| compound | space group | theory | remark | magnetic moment per atom [Bohr magnetons per atom] | experiment |
|---|---|---|---|---|---|
| BaFe12O19 | P63/mmc | r2SCAN+U | - | 0.62 | saturation moment per atom = 0.625 μB (M-type hexagonal ferrite (magnetoplumbite), 0 K) |
| Ca2Cu2Sn3 | Cmcm | DFT (r2SCAN) | - | 0.00 | - |
| chromium oxybromide (CrOBr) | Pmmn | r2SCAN+rVV10 | the magnetic order is undecided | 1.00 | - |
| Nd2Nb3Si4 | P2_1/c | DFT (r2SCAN) | 4f moments left out | 0.00 | - |
| monoclinic Gd2MoO6 | - | r2SCAN+U | the magnetic order is undecided | 0.00 | - |
| La3LuCu28O48 | Fm-3 | r2SCAN+U | - | 0.00 | - |
| Ca3In2As4 | Pnnm | r2SCAN+rVV10 | - | 0.00 | - |
| CaIr | R-3m | r2SCAN+rVV10 | - | 0.45 | - |
| GdIrGe | Pnma | r2SCAN+rVV10 | - | 0.00 | - |
| Pb24Ti7GeO40 | P1 | r2SCANh | - | 0.00 | - |
| Ba7HoCu16O16 | I-42m | DFT (PBEsol) | 4f moments left out | 0.00 | - |
| FeCuAl | P4/nmm | r2SCAN+rVV10 | - | 0.76 | - |
| ordered Zr1.5Ti0.5C | R3m | DFT (r2SCAN) | - | 0.00 | - |
| Ag2InAlSe4 | I-4 | r2SCAN+rVV10 | - | 0.00 | - |
| LiB6C | Amm2 | r2SCAN+rVV10 | - | 0.00 | - |
| Ti2GaC MAX phase | - | DFT (r2SCAN) | - | 0.00 | - |
| α-bismuth | - | r2SCAN+D4 | - | 0.00 | - |
| PrCu2Si | Cmcm | DFT (r2SCAN) | 4f moments left out | 0.00 | - |
| RbLiPbF6 | P-31c | r2SCAN+rVV10 | - | 0.00 | - |
| Nb2PtS7 | C2/m | r2SCAN+D4 | - | 0.00 | - |
| BaSr3Bi2O | I4mm | hybrid DFT (HSE06) | - | 0.00 | - |
| YTi2Ir2 | I4/mmm | DFT (r2SCAN) | - | 0.00 | - |
| Ni3RhSi4 | P2_1/m | DFT (r2SCAN) | - | 0.00 | - |
| BaThN2 | P6_3/mmc | DFT (r2SCAN) | - | 0.00 | - |
| Ba2Ag5Al5 | Amm2 | DFT (r2SCAN) | - | 0.00 | - |
| Nb3Ir5 | Cmmm | DFT (r2SCAN) | the magnetic order is undecided | 0.00 | - |
| ordered Mg0.5Zn0.5O | P3m1 | DFT (r2SCAN) | - | 0.00 | - |
| Ba3ScBi3 | Cmce | r2SCAN+rVV10 | - | 0.00 | - |
| BaNiSi | P2_1/c | DFT (r2SCAN) | - | 0.00 | - |
| ScGa7N8 | Cm | DFT (r2SCAN) | - | 0.00 | - |
| Ta2AlC | P6_3/mmc | DFT (LDA) | - | 0.00 | - |
| Hf3CuO | Cmcm | r2SCAN+rVV10 | - | 0.00 | - |